Relaxed structures from a DFT study of the gas-phase protolysis Hf(N(CH3)2)3Cp + CH3OH → Hf(N(CH3)2)2(CH3O)Cp + HN(CH3)2

They can include metastable forms and fragments. Learned potentials proposed many of the starting structures.

A free molecule (10 C, 20 H, 1 Hf, 2 N and 1 O atoms, singlet), relaxed in ωB97X-D3(BJ):
34
pbc="F F F"
Hf 0.164 0.126 0.203
C -0.477 -0.698 -2.728
H -0.134 -1.529 -3.378
H -1.388 -1.035 -2.208
H -0.761 0.141 -3.399
N 0.535 -0.315 -1.77
C 1.767 0.114 -2.395
H 2.217 -0.688 -3.013
H 1.621 0.994 -3.058
H 2.513 0.391 -1.631
C -2.602 -1.342 1.177
H -3.032 -0.336 1.288
H -3.252 -1.906 0.478
H -2.673 -1.848 2.161
N -1.242 -1.276 0.702
C -0.665 -2.604 0.538
H 0.379 -2.541 0.183
H -1.221 -3.204 -0.21
H -0.653 -3.172 1.489
C 2.94 -0.186 1.925
H 3.885 -0.334 1.372
H 2.905 -0.932 2.74
H 2.972 0.82 2.387
O 1.845 -0.323 1.078
C 0.513 2.599 0.281
H 1.494 2.973 -0.015
C -0.593 2.384 -0.582
H -0.607 2.552 -1.658
C -1.657 1.867 0.196
H -2.641 1.581 -0.178
C -1.217 1.786 1.547
H -1.801 1.419 2.391
C 0.119 2.242 1.599
H 0.749 2.282 2.488

The products' complex (12 C, 27 H, 1 Hf, 3 N and 1 O atoms, singlet), relaxed in ωB97X-D3(BJ):
44
pbc="F F F"
Hf 0.122 0.405 -0.113
C -0.382 -0.14 3.423
H -1.357 -0.593 3.185
H -0.016 -0.585 4.367
H -0.529 0.936 3.581
N 0.539 -0.375 2.31
C 0.898 -1.796 2.233
H -0.014 -2.382 2.06
H 1.582 -1.959 1.391
H 1.378 -2.152 3.162
C -2.494 -1.427 0.414
H -2.513 -2.215 1.197
H -2.899 -0.508 0.861
H -3.202 -1.754 -0.377
N -1.167 -1.215 -0.109
C -0.645 -2.426 -0.717
H -1.273 -2.765 -1.566
H 0.368 -2.258 -1.117
H -0.593 -3.268 0.002
C 1.459 1.036 -2.823
H 2.231 1.354 -2.106
H 1.043 1.959 -3.287
H 1.966 0.477 -3.636
N 0.436 0.247 -2.173
C -0.62 -0.074 -3.108
H -1.42 -0.641 -2.612
H -0.246 -0.678 -3.96
H -1.082 0.839 -3.547
C 0.152 2.923 0.003
H 1.103 3.401 -0.232
C -0.273 2.496 1.286
H 0.292 2.614 2.211
C -1.552 1.9 1.147
H -2.155 1.475 1.948
C -1.918 1.963 -0.22
H -2.836 1.571 -0.659
C -0.868 2.597 -0.925
H -0.836 2.775 -1.999
C 3.215 -0.399 -0.407
H 3.999 0.356 -0.606
H 3.656 -1.158 0.269
H 2.973 -0.898 -1.364
O 2.087 0.185 0.168
H 1.393 0.157 2.444

The reactants' complex (12 C, 27 H, 1 Hf, 3 N and 1 O atoms, singlet), relaxed in ωB97X-D3(BJ):
44
pbc="F F F"
Hf -0.389 -0.367 0.378
C 2.043 -2.04 1.536
H 2.172 -2.106 2.636
H 1.398 -2.876 1.226
H 3.042 -2.193 1.081
N 1.461 -0.779 1.137
C 2.257 0.363 1.544
H 1.791 1.309 1.215
H 3.271 0.334 1.097
H 2.381 0.419 2.645
C 1.38 0.541 -2.054
H 2.172 0.37 -1.31
H 1.415 -0.297 -2.782
H 1.635 1.46 -2.618
N 0.081 0.648 -1.407
C -0.964 0.911 -2.384
H -0.992 0.135 -3.175
H -1.956 0.924 -1.906
H -0.826 1.889 -2.888
C -0.139 -2.732 -1.22
H -0.576 -2.802 -2.235
H 0.202 -3.744 -0.926
H 0.766 -2.103 -1.297
N -1.081 -2.18 -0.255
C -2.249 -3.018 -0.123
H -1.984 -4.032 0.238
H -2.771 -3.146 -1.092
H -2.967 -2.587 0.587
C -1.082 1.502 1.895
H -0.375 2.322 2.015
C -1.169 0.324 2.678
H -0.528 0.067 3.521
C -2.206 -0.479 2.144
H -2.508 -1.458 2.518
C -2.778 0.212 1.042
H -3.597 -0.145 0.416
C -2.083 1.435 0.888
H -2.263 2.201 0.135
C 1.568 3.884 -0.883
H 1.743 4.854 -0.393
H 2.515 3.312 -0.854
H 1.317 4.079 -1.943
O 0.523 3.227 -0.197
H 0.349 2.362 -0.633
